DFT results

According to r2SCAN+U, LiWO3 in Pnma has a maximum on-site magnetic moment of 0.42 μ_B, a μ0M of 0.00 T and a magnetic energy difference ΔE = E_other − EFM (lowest-energy other order) of -16.5 meV per magnetic atom.
According to HSE06+D3, Tl2In2Se3 in P-62m has a volume per atom of 29.5 Å³ per atom.
According to r2SCAN+rVV10, ZrW2O7 in P21/c has a net spin moment of 0.00 μ_B/atom.
According to DFT-r2SCAN, BaMg2In2N4 in P42/m has a net spin moment of 0.00 μ_B/atom.
At the r2SCAN+U level, Co3FeF12 in P-1 shows an energy lowering from the most stable collinear to a non-collinear spin structure of 7.3 meV per magnetic atom, a non-collinear energy gain ΔE at fixed cell and atomic positions of 6.6 meV per magnetic atom, a noncoplanar energy gain ΔE vs. the lowest collinear or coplanar spin arrangement of 0.0 meV per magnetic atom, an E(trial's own order) − E(lowest order found, collinear or not) of 7.3 meV per magnetic atom, a spin-spin angle θij of the nearest noncollinear pair of 114 ° and a net moment per magnetic atom from an unconstrained noncollinear calculation of 0.06 μ_B.
According to DFT-HSE06, Cu3SiO4 in C2 has a computed E_gap of 1.36 eV.
According to r2SCAN+rVV10, FeGa2S5 in Pnnm has a volume per atom of 18.9 Å³ per atom.
At the DFT-r2SCAN level, Zr2TaFe6 in P-3m1 shows a calculated density of 8.95 g/cc, a decomposition energy (negative if stable) of 20 meV atom⁻¹, a cohesion energy of 5.40 eV/atom and a total density of states (TDOS) at EF of 0.63 per eV per atom.
At the r2SCAN+rVV10 level, Pd4S5 in C2/m shows a calculated density of 5.81 g/cc and a cohesion energy of 4.05 eV/atom.
At the r2SCAN+rVV10 level, Rh2RuTe6 in P2/m shows a computed E_gap of 0.00 eV.
At the derived from the RPA on the spins' coupling (on r2SCAN+U's orbitals) level, CsLiMn2P2 in P4/nmm shows an energy gain of the best antiparallel spin arrangement over parallel alignment in the random phase approximation of 403 meV per magnetic atom.
At the DFT-r2SCAN level, WRe3 (2 1 1) in P42/mmc shows a surface energy of 3.35 J m⁻².